Calculated properties

(0001) surface of β-Si<sub>3</sub>N<sub>4</sub> with OH and NH coverages of 6.0 and 6.0 nm⁻², N atom (in C11H24N3Zr; bonded to 2 C and Zr; N-C 1.45 Å, N-Zr 2.06 Å) of reacted ZrCp(NMe2)3 (turned into C11H24N3Zr (with H from the slab, on O)), at a coverage of 0.67/nm²; PBEsol ΔSCF on r2SCAN+rVV10 geometries (remark: its lab check passed, but had no case like this; the surface is metastable, as it has a lower form; other products may be lower); core-level N 1s binding energy (from the vacuum level of the adsorbate-free surface, calibrated to one measured line) 403.02 eV; core-level N 1s binding-energy shift (relative to the substrate's own line) 0.10 eV
dimerized Si(100) (2×1) fully covered by NH<sub>2</sub>/H pairs, one per dimer, with the NH<sub>2</sub> groups in line along one side of the row, surface N atom (bonded to H and Si, and to In of the adsorbate; level with the adsorbate-free surface's top heavy atom) beside the adsorbed product of the step N-H* + InMe3 → N-InMe2* + CH4, at a coverage of 0.85/nm²; r2SCAN ΔSCF on r2SCAN+rVV10 geometries (remark: its lab check passed, but had no case like this; the product may have lower forms); core-level N 1s binding energy (from the vacuum level of the adsorbate-free surface, calibrated to one measured line) 400.74 eV
F-terminated m-HfO<sub>2</sub>(-111) (18.3 F nm⁻²), N atom (bonded to 2 C and Sn, and to Hf of the surface; one of 2 alike) of intact adsorbed Sn(NMe2)4, at a coverage of 0.76/nm²; r2SCAN ΔSCF on r2SCAN+rVV10 geometries (remark: its lab check passed, but had no case like this; the surface is metastable, as it has a lower form; a bond of the surface opens); core-level N 1s binding energy (from the vacuum level of the adsorbate-free surface, calibrated to one measured line) 406.04 eV
amorphous SiO<sub>2</sub> surface at a coverage of 4.1 F atoms per nm², N atom (bonded to 2 C and Mo) of intact adsorbed Mo(NtBu)2(NMe2)2, at a coverage of 0.69/nm²; PBEsol ΔSCF on r2SCAN+rVV10 geometries (remark: its lab check passed, but had no case like this; one small patch, and a learned potential made the glass; the surface is metastable, as it has a lower form); core-level N 1s binding energy (from the vacuum level of the adsorbate-free surface, calibrated to one measured line) 404.09 eV
bare Mo(110) slab, N atom (in C2H6N; bonded to 2 C, and to 2 Mo of the surface) of reacted W(NtBu)2(NMe2)2 (split into C10H24N3W (on Mo) and C2H6N (on Mo)), at a coverage of 0.65/nm²; RPBE ΔSCF on r2SCAN+rVV10 geometries (remark: its lab check passed, but had no case like this; other products may be lower); core-level N 1s binding energy (from the Fermi level, calibrated to one measured line) 398.53 eV
amorphous HfO<sub>2</sub> layer between (001)-oriented TaN electrodes with an additional 4.8 oxygen atoms per square nanometre, N atom (bonded to 5 Ta at 2.11 to 2.28 Å; 2.5 Å from the defect's centre; in the electrode's outer plane) at interstitial O (1.9 Å into the amorphous HfO2 from the electrode's outer plane) in a stack; PBEsol ΔSCF on r2SCAN geometries (remark: atoms' shifts narrowly missed their lab check; one small model of the interface; the stack has a lower, rebuilt form; includes a wider rearrangement of the stack); core-level N 1s binding energy (from the Fermi level, calibrated to one measured line) 397.83 eV; core-level N 1s binding-energy shift (relative to the mean line inside the electrode without the defect) -0.47 eV; initial-state part of the N 1s shift (relative to the mean line inside the electrode without the defect) -0.53 eV; final-state (screening) part of the N 1s shift (relative to the mean line inside the electrode without the defect) 0.06 eV
clean, distorted cubic TaN(100) surface, surface N atom (bonded to 4 Ta, and to Si of the adsorbate; 0.4 Å above the adsorbate-free surface's top heavy atom) beside intact adsorbed SiH2I2, at a coverage of 0.65/nm²; PBEsol ΔSCF on r2SCAN+rVV10 geometries (remark: its lab check passed, but had no case like this; the thin slab distorts; the surface is metastable, as it has a lower form; the slab is probably too thin, so it may be 0.4 eV off; at best metastable, as a reacted form is lower); core-level N 1s binding energy (from the Fermi level, calibrated to one measured line) 398.56 eV; core-level N 1s binding-energy shift (relative to the substrate's own line) -0.08 eV
pristine TiN(100), surface N atom (bonded to 5 Ti, and to Si of the adsorbate; 0.3 Å above the adsorbate-free surface's top heavy atom) beside the adsorbed product of the step SiMe3(NHSiMe3) → SiMe3* + NHSiMe3*, at a coverage of 0.86/nm²; r2SCAN ΔSCF on r2SCAN+rVV10 geometries (remark: its lab check passed, but had no case like this; the program warned about the relaxation's electronic state; the product may have lower forms); core-level N 1s binding energy (from the Fermi level, calibrated to one measured line) 397.62 eV; core-level N 1s binding-energy shift (relative to the substrate's own line) 0.40 eV; initial-state part of the N 1s shift (relative to the substrate's own line) 0.08 eV; final-state (screening) part of the N 1s shift (relative to the substrate's own line) 0.32 eV